Au1 Nb2 Pt1 (space group P4/mmm, tetragonal) by PET-OMat-S (machine-learned potential) => lowest Γ-point phonon frequency excluding acoustic modes (imaginary reported as negative) 73.03 cm-1
lithium niobite (LiNbO2), +1% (10-10) biaxial strain by HISS => lowest Γ-point phonon frequency excluding acoustic modes (imaginary reported as negative) 64.56 cm-1
Ca2 Ga4 Sr1 (space group Immm, orthorhombic), +2.4% (001) biaxial strain by HSE06 => lowest Γ-point phonon frequency excluding acoustic modes (imaginary reported as negative) 63.24 cm-1
Cl1 Cs1 H1 Rb1 (space group R3m, rhombohedral), +1.6% (0001) biaxial strain by PBEsol => lowest Γ-point phonon frequency excluding acoustic modes (imaginary reported as negative) 49.47 cm-1
27R-SiC (space group R3m, rhombohedral), +1.5% uniaxial deformation along [1-100] by MACE-MPA-0 (machine-learned potential) => lowest Γ-point phonon frequency excluding acoustic modes (imaginary reported as negative) 92.65 cm-1
Ag2 Cd1 Ge1 Se2 Te2 (space group C2, monoclinic), +0.5% uniaxial deformation along [010] by r2SCAN => lowest Γ-point phonon frequency excluding acoustic modes (imaginary reported as negative) 27.87 cm-1
As1 Na2 Rb1 (space group R-3m, rhombohedral) by BEEF-vdW => lowest Γ-point phonon frequency excluding acoustic modes (imaginary reported as negative) 39.74 cm-1
Al1 Co1 Si1 (space group P2_1/m, monoclinic), 9 GPa by HSE06 => lowest Γ-point phonon frequency excluding acoustic modes (imaginary reported as negative) 189.5 cm-1
Bi2 In2 Sn1 (space group C2/m, monoclinic), +1% (100) biaxial strain, out-of-plane dimension fixed by PBEsol => lowest Γ-point phonon frequency excluding acoustic modes (imaginary reported as negative) 20.20 cm-1
Fe1 In2 Ru1 Sc2 (space group Amm2, orthorhombic), +3.6% uniaxial deformation along [100] by PBEsol => lowest Γ-point phonon frequency excluding acoustic modes (imaginary reported as negative) 105.6 cm-1
Br6 Ca2 In1 K1 (space group R3, rhombohedral) by MACE-MPA-0 (machine-learned potential) => lowest Γ-point phonon frequency excluding acoustic modes (imaginary reported as negative) 39.10 cm-1
Hg1 Pb3 S1 Te3 (space group R3m, rhombohedral) by LDA => lowest Γ-point phonon frequency excluding acoustic modes (imaginary reported as negative) 40.01 cm-1